Calculated properties

r2SCAN+D3(BJ) run on rhombohedral indium monoselenide finished: atomic volume = 30 A^3/atom
DFT (r2SCAN) run on tetragonal CsRb₃S₂ (P4̄m2) finished: atomic volume = 41 A^3/atom
DFT (PBEsol) run on tetragonal AuGa₂AlAs₄ (I4̄2m) finished: atomic volume = 23 A^3/atom
r2SCAN+D3(BJ)-ATM run on cubic CsKTe (F4̄3m) finished: atomic volume = 53 A^3/atom
MACE-MPA-0+D3(BJ) (machine-learned potential) run on Be2CdHgS4 (I-4) finished: atomic volume = 19 A^3/atom
OFR2 run on AgZn5 (P-62m) finished: atomic volume = 14 A^3/atom
SCAN run on orthorhombic MgAgZn (Imma) finished: atomic volume = 17 A^3/atom
SevenNet-l3i5 (machine-learned potential) run on hexagonal Ti₃Ir₂In₃ (P6̄2m) finished: atomic volume = 18 A^3/atom